amorphous InGaZnO4 generated with a cooling rate of 270 K/ps, In atom (with a share of the trapped electrons; neighbours O at 2.06, 2.15 and 2.23 Å; nearest metal Ga at 2.57 Å; 3.79 Å from the defect) at interstitial H (charge -1; as a hydroxyl; nearest metals Zn at 2.6 Å, Zn at 2.7 Å, Zn at 2.8 Å, In at 2.9 Å and In at 3.3 Å) / DFT (r2SCAN) (remark: a learned potential made the glass; metals trap two of the electrons, and in HSE06 such forms are almost never as stable as charge +1; includes a lasting rearrangement of the glass) / gain ΔN_s in sphere-integrated s-state occupation, referenced to the same atom in the defect-free system: 0.17
amorphous phase of In-Ga-Zn-O with 3:2:1 cation stoichiometry, In atom (with a share of the trapped electrons; neighbours O at 2.13, 2.23, 2.26 and 2.34 Å; nearest metal In at 2.85 Å; 2.78 Å from the defect) at interstitial H (charge -1; as a hydroxyl; nearest metals Zn at 2.6 Å, Ga at 2.6 Å, In at 2.8 Å, Ga at 2.9 Å and Zn at 3.3 Å) / DFT (r2SCAN) (remark: a learned potential made the glass; metals trap two of the electrons, and in HSE06 such forms are almost never as stable as charge +1; includes a lasting rearrangement of the glass) / gain ΔN_s in sphere-integrated s-state occupation, referenced to the same atom in the defect-free system: 0.11
a-Ga-Zn-O (cation ratio Ga:Zn = 1:2), Ga atom (with a share of the trapped electrons; neighbours O at 1.88, 1.90 and 1.97 Å; nearest metal Zn at 2.39 Å; 3.44 Å from the defect) at an O vacancy holding one H (charge -1; as H on metal; the missing O was bonded to 2 Ga and 2 Zn; nearest metals Ga at 1.8 Å, Zn at 2.6 Å, Zn at 2.8 Å, Zn at 3.3 Å and Zn at 3.4 Å) / DFT (r2SCAN) (remark: a learned potential made the glass; metals trap two of the electrons, and in HSE06 such forms are almost never as stable as charge +1; includes a lasting rearrangement of the glass) / gain ΔN_s in sphere-integrated s-state occupation, referenced to the same atom in the defect-free system: 0.13
amorphous Ga2O3, Ga atom (with a share of the trapped electrons; neighbours O at 1.90, 1.90, 1.92 and 2.25 Å; nearest metal Ga at 2.48 Å; 1.78 Å from the defect) at an O vacancy (charge 0; the missing O was bonded to 4 Ga; nearest metals Ga at 1.5 Å, Ga at 1.8 Å, Ga at 2.3 Å, Ga at 2.3 Å and Ga at 3.4 Å) / DFT (r2SCAN) (remark: a learned potential made the glass) / gain ΔN_s in sphere-integrated s-state occupation, referenced to the same atom in the defect-free system: 0.09
amorphous phase of In-Ga-Zn-O with 4:1:1 cation stoichiometry, In atom (with a share of the trapped electrons; neighbours O at 2.23, 2.31, 2.33, 2.33 and 2.41 Å; nearest metal In at 2.94 Å; 1.62 Å from the defect) at an O vacancy (charge 0; the missing O was bonded to 2 In and 1 Ga; nearest metals In at 1.6 Å, In at 1.8 Å, Ga at 2.8 Å, In at 3.2 Å and In at 3.9 Å) / DFT (r2SCAN) (remark: a learned potential made the glass; includes a lasting rearrangement of the glass) / gain ΔN_s in sphere-integrated s-state occupation, referenced to the same atom in the defect-free system: 0.14
amorphous phase of In-Ga-Zn-O with 10:1:1 cation stoichiometry, In atom (with a share of the trapped electrons; neighbours O at 2.08, 2.09, 2.18 and 2.25 Å; nearest metal In at 3.03 Å; 5.25 Å from the defect) at interstitial H (charge -1; as a hydroxyl; nearest metals In at 2.6 Å, In at 2.6 Å, In at 2.8 Å, In at 2.9 Å and In at 3.0 Å) / DFT (r2SCAN) (remark: a learned potential made the glass; it may ionize in a larger cell; metals trap two of the electrons, and in HSE06 such forms are almost never as stable as charge +1; includes a lasting rearrangement of the glass) / gain ΔN_s in sphere-integrated s-state occupation, referenced to the same atom in the defect-free system: 0.06
amorphous phase of In-Ga-Zn-O with 3:1:2 cation stoichiometry, In atom (with a share of the trapped electrons; neighbours O at 2.14, 2.15, 2.19, 2.25 and 2.41 Å; nearest metal In at 2.85 Å; 1.7 Å from the defect) at an O vacancy (charge 0; the missing O was bonded to 2 In, 1 Ga and 1 Zn; nearest metals In at 1.5 Å, In at 1.7 Å, Ga at 2.3 Å, Zn at 2.9 Å and Ga at 3.4 Å) / DFT (r2SCAN) (remark: a learned potential made the glass; includes a lasting rearrangement of the glass) / gain ΔN_s in sphere-integrated s-state occupation, referenced to the same atom in the defect-free system: 0.07
amorphous phase of In-Ga-Zn-O with 1:2:1 cation stoichiometry, Ga atom (with a share of the trapped electrons; neighbours O at 1.83, 1.92 and 2.01 Å; nearest metal Ga at 2.55 Å; 2.94 Å from the defect) at interstitial H (charge -1; as a hydroxyl; nearest metals Ga at 2.5 Å, Ga at 2.6 Å, Ga at 2.9 Å, Ga at 3.0 Å and Zn at 3.2 Å) / DFT (r2SCAN) (remark: a learned potential made the glass; metals trap two of the electrons, and in HSE06 such forms are almost never as stable as charge +1) / gain ΔN_s in sphere-integrated s-state occupation, referenced to the same atom in the defect-free system: 0.12
amorphous In-Ga-Zn oxide (In:Ga:Zn = 2:1:1), Ga atom (with a share of the trapped electrons; neighbours O at 1.89, 1.93, 2.01 and 2.31 Å; nearest metal Zn at 2.73 Å; 1.78 Å from the defect) at an O vacancy (charge 0; the missing O was bonded to 1 In, 1 Ga and 2 Zn; nearest metals In at 1.5 Å, Ga at 1.8 Å, Zn at 1.8 Å, Zn at 2.8 Å and Ga at 3.7 Å) / DFT (r2SCAN) (remark: a learned potential made the glass) / gain ΔN_s in sphere-integrated s-state occupation, referenced to the same atom in the defect-free system: 0.07
amorphous phase of In-Ga-Zn-O with 4:2:3 cation stoichiometry, Ga atom (with a share of the trapped electrons; neighbours O at 1.88, 1.89 and 1.95 Å; nearest metal Ga at 2.77 Å; 1.53 Å from the defect) at an O vacancy (charge 0; the missing O was bonded to 2 In and 2 Ga; nearest metals Ga at 1.5 Å, Ga at 1.9 Å, In at 2.4 Å, In at 2.5 Å and Zn at 3.5 Å) / DFT (r2SCAN) (remark: a learned potential made the glass; it may ionize in a larger cell) / gain ΔN_s in sphere-integrated s-state occupation, referenced to the same atom in the defect-free system: 0.09
a-In-Zn-O (cation ratio In:Zn = 1:3), In atom (with a share of the trapped electrons; neighbours O at 2.11, 2.21, 2.30 and 2.38 Å; nearest metal Zn at 2.86 Å; 1.42 Å from the defect) at an O vacancy holding one H (charge -1; as H on metal; the missing O was bonded to 1 In and 3 Zn; nearest metals In at 1.4 Å, Zn at 1.8 Å, Zn at 2.1 Å, Zn at 2.7 Å and Zn at 3.3 Å) / DFT (r2SCAN) (remark: a learned potential made the glass; it may ionize in a larger cell; metals trap two of the electrons, and in HSE06 such forms are almost never as stable as charge +1) / gain ΔN_s in sphere-integrated s-state occupation, referenced to the same atom in the defect-free system: 0.11
amorphous phase of In-Ga-Zn-O with 1:1:4 cation stoichiometry, In atom (with a share of the trapped electrons; neighbours O at 2.14, 2.17, 2.22 and 2.24 Å; nearest metal In at 2.90 Å; 4.18 Å from the defect) at interstitial H (charge -1; as a hydroxyl; nearest metals Zn at 2.2 Å, Zn at 2.7 Å, In at 2.7 Å, Zn at 2.7 Å and Zn at 2.8 Å) / DFT (r2SCAN) (remark: a learned potential made the glass; it may ionize in a larger cell; metals trap two of the electrons, and in HSE06 such forms are almost never as stable as charge +1) / gain ΔN_s in sphere-integrated s-state occupation, referenced to the same atom in the defect-free system: 0.11
a-In-Ga-O (cation ratio In:Ga = 2:1), In atom (with a share of the trapped electrons; neighbours O at 2.08, 2.10 and 2.12 Å; nearest metal In at 2.90 Å; 3.64 Å from the defect) at interstitial H (charge -1; as a hydroxyl; nearest metals Ga at 2.3 Å, In at 2.6 Å, Ga at 2.7 Å, In at 3.0 Å and Ga at 3.5 Å) / DFT (r2SCAN) (remark: a learned potential made the glass; it may ionize in a larger cell; metals trap two of the electrons, and in HSE06 such forms are almost never as stable as charge +1; includes a lasting rearrangement of the glass) / gain ΔN_s in sphere-integrated s-state occupation, referenced to the same atom in the defect-free system: 0.18
amorphous In-Ga-Zn oxide (In:Ga:Zn = 1:3:2), Ga atom (with a share of the trapped electrons; neighbours O at 1.88, 1.89 and 1.90 Å; nearest metal Ga at 2.48 Å; 1.66 Å from the defect) at an O vacancy holding one H (charge -1; as H on metal; the missing O was bonded to 1 In and 2 Ga; nearest metals Ga at 1.5 Å, Ga at 1.7 Å, In at 2.7 Å, Zn at 3.1 Å and In at 3.5 Å) / DFT (r2SCAN) (remark: a learned potential made the glass; metals trap two of the electrons, and in HSE06 such forms are almost never as stable as charge +1) / gain ΔN_s in sphere-integrated s-state occupation, referenced to the same atom in the defect-free system: 0.09
amorphous phase of In-Ga-Zn-O with 1:3:6 cation stoichiometry, Zn atom (with a share of the trapped electrons; neighbours O at 1.99, 2.13 and 2.22 Å; nearest metal Zn at 2.51 Å; 2.69 Å from the defect) at interstitial H (charge -1; as a hydroxyl; nearest metals Zn at 2.5 Å, Zn at 2.6 Å, Zn at 2.7 Å, Ga at 2.8 Å and Ga at 2.8 Å) / DFT (r2SCAN) (remark: a learned potential made the glass; metals trap two of the electrons, and in HSE06 such forms are almost never as stable as charge +1) / gain ΔN_s in sphere-integrated s-state occupation, referenced to the same atom in the defect-free system: 0.05
amorphous phase of In-Ga-Zn-O with 3:1:1 cation stoichiometry, Ga atom (with a share of the trapped electrons; neighbours O at 1.85, 1.85, 1.89 and 1.91 Å; nearest metal In at 2.95 Å; 2.2 Å from the defect) at an O vacancy (charge 0; the missing O was bonded to 3 In and 1 Ga; nearest metals In at 2.1 Å, In at 2.1 Å, Ga at 2.2 Å, In at 2.4 Å and In at 2.6 Å) / DFT (r2SCAN) (remark: a learned potential made the glass; it may ionize in a larger cell) / gain ΔN_s in sphere-integrated s-state occupation, referenced to the same atom in the defect-free system: 0.04
a-In-Ga-O (cation ratio In:Ga = 1:1), In atom (with a share of the trapped electrons; neighbours O at 2.12, 2.31, 2.34, 2.37 and 2.48 Å; nearest metal In at 2.98 Å; 1.89 Å from the defect) at an O vacancy (charge 0; the missing O was bonded to 3 In; nearest metals In at 1.7 Å, In at 1.9 Å, In at 2.6 Å, Ga at 3.4 Å and Ga at 3.5 Å) / DFT (r2SCAN) (remark: a learned potential made the glass) / gain ΔN_s in sphere-integrated s-state occupation, referenced to the same atom in the defect-free system: 0.12
a-In-Ga-O (cation ratio In:Ga = 1:5), Ga atom (with a share of the trapped electrons; neighbours O at 1.88, 1.97 and 2.02 Å; H at 1.71 Å; nearest metal In at 2.59 Å; 1.71 Å from the defect) at an O vacancy holding one H (charge -1; as H on metal; the missing O was bonded to 3 Ga; nearest metals Ga at 1.8 Å, Ga at 1.9 Å, Ga at 2.2 Å, Ga at 3.3 Å and Ga at 3.9 Å) / DFT (r2SCAN) (remark: a learned potential made the glass; metals trap two of the electrons, and in HSE06 such forms are almost never as stable as charge +1) / gain ΔN_s in sphere-integrated s-state occupation, referenced to the same atom in the defect-free system: 0.05
a-Ga-Zn-O (cation ratio Ga:Zn = 2:1), Ga atom (with a share of the trapped electrons; neighbours O at 1.94, 1.95 and 2.05 Å; nearest metal Zn at 2.42 Å; 4.25 Å from the defect) at interstitial H (charge -1; as a hydroxyl; nearest metals Zn at 2.6 Å, Zn at 2.6 Å, Zn at 2.6 Å, Zn at 2.7 Å and Zn at 2.7 Å) / DFT (r2SCAN) (remark: a learned potential made the glass; metals trap two of the electrons, and in HSE06 such forms are almost never as stable as charge +1; includes a lasting rearrangement of the glass) / gain ΔN_s in sphere-integrated s-state occupation, referenced to the same atom in the defect-free system: 0.16
amorphous Ga-Zn oxide (Ga:Zn = 1:5), Zn atom (with a share of the trapped electrons; neighbours O at 1.88 and 2.07 Å; nearest metal Zn at 2.54 Å; 4.51 Å from the defect) at interstitial H (charge -1; as a hydroxyl; nearest metals Zn at 2.4 Å, Zn at 2.4 Å, Zn at 2.6 Å, Zn at 2.6 Å and Zn at 3.3 Å) / DFT (r2SCAN) (remark: a learned potential made the glass; it may ionize in a larger cell; metals trap two of the electrons, and in HSE06 such forms are almost never as stable as charge +1; includes a lasting rearrangement of the glass) / gain ΔN_s in sphere-integrated s-state occupation, referenced to the same atom in the defect-free system: 0.07
amorphous phase of In-Ga-Zn-O with 1:1:2 cation stoichiometry, Zn atom (with a share of the trapped electrons; neighbours O at 1.95, 2.01 and 2.03 Å; nearest metal In at 2.53 Å; 1.66 Å from the defect) at an O vacancy (charge 0; the missing O was bonded to 2 In and 2 Zn; nearest metals Zn at 1.7 Å, In at 2.2 Å, In at 2.6 Å, Zn at 3.0 Å and Ga at 3.1 Å) / DFT (r2SCAN) (remark: a learned potential made the glass) / gain ΔN_s in sphere-integrated s-state occupation, referenced to the same atom in the defect-free system: 0.07
a-In-Zn-O (cation ratio In:Zn = 1:1), In atom (with a share of the trapped electrons; neighbours O at 2.04, 2.42 and 2.43 Å; H at 2.35 Å; nearest metal In at 2.82 Å; 2.22 Å from the defect) at an O vacancy holding one H (charge -1; as H on metal; the missing O was bonded to 1 In and 3 Zn; nearest metals Zn at 1.8 Å, Zn at 2.1 Å, In at 2.2 Å, Zn at 2.4 Å and Zn at 3.3 Å) / DFT (r2SCAN) (remark: a learned potential made the glass; it may ionize in a larger cell; metals trap two of the electrons, and in HSE06 such forms are almost never as stable as charge +1) / gain ΔN_s in sphere-integrated s-state occupation, referenced to the same atom in the defect-free system: 0.21
amorphous In-Ga oxide (In:Ga = 1:2), In atom (with a share of the trapped electrons; neighbours O at 2.08, 2.15, 2.16, 2.23 and 2.30 Å; nearest metal In at 2.72 Å; 5.31 Å from the defect) at interstitial H (charge -1; as a hydroxyl; nearest metals Ga at 2.4 Å, In at 2.5 Å, In at 2.8 Å, Ga at 2.9 Å and Ga at 3.0 Å) / DFT (r2SCAN) (remark: a learned potential made the glass; it may ionize in a larger cell; metals trap two of the electrons, and in HSE06 such forms are almost never as stable as charge +1) / gain ΔN_s in sphere-integrated s-state occupation, referenced to the same atom in the defect-free system: 0.05
a-In-Zn-O (cation ratio In:Zn = 5:1), In atom (with a share of the trapped electrons; neighbours O at 2.09, 2.13, 2.24, 2.30 and 2.48 Å; nearest metal In at 2.82 Å; 5.06 Å from the defect) at interstitial H (charge -1; as a hydroxyl; nearest metals In at 2.4 Å, In at 2.6 Å, In at 2.6 Å, In at 2.9 Å and In at 3.0 Å) / DFT (r2SCAN) (remark: a learned potential made the glass; it may ionize in a larger cell; metals trap two of the electrons, and in HSE06 such forms are almost never as stable as charge +1; includes a lasting rearrangement of the glass) / gain ΔN_s in sphere-integrated s-state occupation, referenced to the same atom in the defect-free system: 0.06